r2SCAN+rVV10 run on Ag2HfBr4Cl2 (C2/m) (remark: doubtful) finished: hole mass (harmonic mean over directions) = 1.210 m_e